G0W0 from r²SCAN, with spin-orbit coupling where it matters, averaged at 300 K, over all directions predicts that hexagonal ordered W0.75Mo0.25Se2 (P-6m2, no. 187) (start: r²SCAN, carriers: holes) has a direction-averaged hole mass from G0W0 of 0.90 mₑ.
G0W0 from r²SCAN, with spin-orbit coupling where it matters, averaged at 300 K, over all directions predicts that monoclinic Ba2Ho(BO3)2Cl (P21/m, no. 11) (start: r²SCAN, carriers: holes) (remark: without spin-orbit coupling) has a direction-averaged hole mass from G0W0 of 3.25 mₑ.
G0W0 from r²SCAN, with spin-orbit coupling where it matters, averaged at 300 K, over all directions gives Dy2TeS2 (Immm) (start: r²SCAN, carriers: holes) (remark: without spin-orbit coupling) a direction-averaged hole mass from G0W0 of 0.51 mₑ.